According to DFT (r2SCAN), polar orthorhombic (Pca21) ZrO2 with Se on 1.56% of the anion sites (stress-free, Zr32O63Se cell, lowest unconstrained path found for polarization reversal in 32 formula units) (remark: not checked against measurements) has a ΔEsw (switching barrier) of 38.3 meV per formula unit. According to r2SCAN ΔSCF on r2SCAN+rVV10 geometries, a W atom (in C12H30N4W; bonded to 4 N, and to 2 O of the surface) of reacted W(NtBu)2(NMe2)2 (turned into C12H31N4OW (with OH from the slab, on Hf and O)) on surface-hydroxylated m-HfO2(-111) (2.3 OH_t and 2.3 OH_br per nm²) (coverage 0.57 per nm²) (remark: not checked against measurements; other products may be lower; less sure for a transition metal in a compound) has a core-level W 4f7/2 binding-energy shift (relative to W bonded to 4 N in gaseous W(NtBu)2(NMe2)2) of 0.39 eV, an initial-state part of the W 4f7/2 shift (relative to W bonded to 4 N in gaseous W(NtBu)2(NMe2)2) of 1.49 eV and a final-state (screening) part of the W 4f7/2 shift (relative to W bonded to 4 N in gaseous W(NtBu)2(NMe2)2) of -1.10 eV.